Crystal	Symmetry	Case	measured	Functional	Remark	Result
triclinic TlInCl4Br2	P1, no. 1	-	-	rVV10	-	calculated bandgap 1.54 eV
tetragonal YScV2O8	I-4, no. 82	-	-	r2SCAN+D3(BJ)-ATM	-	calculated lowest direct bandgap 2.937 eV
IrN2	P21/c	-2.4% biaxial strain in the (010) plane	-	HSE	-	calculated bandgap 1.42 eV
L12 Pt3Al	-	-2.25% uniaxial deformation along [111]	-	GGA-PBEsol	-	lowest q = 0 optical phonon frequency ν_opt (minus sign if imaginary) 98.60 cm⁻¹
CaYS2	R-3m	-	-	GGA-PBEsol	-	Θ_D (elastic) 440.9 K
tetragonal BaGaAlS4	P4/nbm, no. 125	-	-	r2SCAN+D4	-	total (electronic + ionic) dielectric constant 7.8
tetragonal Cs2NaNbSe4	I-42m, no. 121	-	-	LDA	without LO-TO splitting	ω_max(Γ) 316 cm⁻¹
rhombohedral Ga5NAs4	R3m, no. 160	-	-	LDA	-	formation energy from the elements -0.25 eV per atom
rhombohedral Mo3As2P	R32, no. 155	-	-	r²SCAN	-	density 8.319 g/cm³; mean NN distance 2.504 Å; unit cell dimension a 5.742 Å; c lattice constant 9.827 Å; average bond length from P to its 6 closest atoms 2.496 Å; average bond length from As to its 6 closest atoms 2.532 Å
B2 NiMn	-	+4.5% [001] uniaxial strain, lateral dimensions fixed	unstrained NiMn (L1_0, P4/mmm): band gap 0 eV (a metal, no gap)	BLYP	-	calculated bandgap 0.00 eV
trigonal Hf2TaS3Te3	P3m1, no. 156	-	-	r2SCAN+rVV10	-	elastic stiffness constant C33 39.70 GPa; elastic stiffness constant C44 12.19 GPa; ν_VRH 0.220
trigonal Ti3V3C4Si2	P3m1, no. 156	-	-	GGA-PBEsol	-	elastic stiffness constant C33 382.5 GPa; elastic stiffness constant C44 189.1 GPa; ν_VRH 0.215; longitudinal wave speed c_L in a polycrystal 9.114 km/s; transverse elastic wave velocity in the polycrystal 5.491 km/s; Θ_D (elastic) 814.0 K
trigonal Ba2CaTe3	P-3m1, no. 164	-	-	LMBJ	-	calculated lowest direct bandgap 2.681 eV
orthorhombic RuCuAl2	Cmmm, no. 65	-	-	MACE-MPA-0 (machine-learned potential)	-	arithmetic mean of the Voigt and Reuss shear moduli 86.39 GPa; E_VRH 221.6 GPa; ν_VRH 0.282; longitudinal wave speed c_L in a polycrystal 6.471 km/s; transverse elastic wave velocity in the polycrystal 3.563 km/s; Θ_D (elastic) 498.6 K
Mg5HgO6	C2/m	-	-	r²SCAN	without LO-TO splitting	ω_max(Γ) 587 cm⁻¹
cubic FeRhCoSi	F-43m, no. 216	+1% uniaxial deformation along [001]	-	r²SCAN	-	density 8.372 g/cm³; mean NN distance 2.511 Å; minimum first-shell distance around Si 2.511 Å; maximum distance from Si to its first-shell neighbors 2.511 Å; mean lateral strain ε_lat -0.405 %